Crystal  Symmetry  Functional  EFG tensor eigenvalue V_zz for Cu [×10²¹ V/m²]  η of the EFG at Cu  Absolute value of the nuclear quadrupole coupling constant of copper [MHz]  Highest Cu NQR frequency [MHz]
C14H16CuN8O10  P-1  r2SCAN+rVV10  -14.6  0.13  77.6  38.9